{"compound": "TS1 for Ge–O cleavage by HCl in the GeO₂ cluster model GeCl₃-OGeH₃ in aqueous solution", "system": "3 further explicit waters, etchant at 1 mol/L, its parts already together, associative path; at this point: Ge-Cl forms", "method": "ωB97M-V/SMD//B3LYP-D4", "Wiberg bond order between the central Ge and the leaving O": 0.80, "IAO partial charge of the central Ge [e]": 1.20, "intrinsic atomic orbital (IAO) charge of the departing oxygen [e]": -0.89, "Wiberg bond index of the forming Ge–Cl bond": 0.21}
{"compound": "intermediate 2 of the aqueous GeCl₃-OGeH₃ + HF reaction (Ge-O bond breaking, cluster model of GeO₂)", "system": "3 further explicit waters, etchant at 1 mol/L, associative path; at this point: adduct", "method": "ωB97M-V/SMD//B3LYP-D4", "Wiberg bond order between the central Ge and the leaving O": 0.45, "IAO partial charge of the central Ge [e]": 1.32, "intrinsic atomic orbital (IAO) charge of the departing oxygen [e]": -0.76, "WBI of the newly formed Ge–F bond": 0.50}
{"compound": "the second transition state in the aqueous cleavage of the Ge-O bond of Ge(OH)3-OGe(OH)3 (a cluster model of GeO2) by HF2⁻ with NH4⁺", "system": "3 further explicit waters, etchant at 1 mol/L, its parts already together, associative path; at this point: H transfer", "method": "ωB97M-V/SMD//B3LYP-D4", "Wiberg bond order between the central Ge and the leaving O": 0.47, "IAO partial charge of the central Ge [e]": 1.77, "intrinsic atomic orbital (IAO) charge of the departing oxygen [e]": -0.86}
{"compound": "the second intermediate in the aqueous cleavage of the Ge-O bond of Ge(OH)F2-OGe(OH)3 (a cluster model of GeO2) by F⁻", "system": "3 further explicit waters, etchant at 1 mol/L, associative path; at this point: adduct", "method": "ωB97M-V/SMD//B3LYP-D4", "Wiberg bond order between the central Ge and the leaving O": 0.62, "IAO partial charge of the central Ge [e]": 1.80, "intrinsic atomic orbital (IAO) charge of the departing oxygen [e]": -0.97}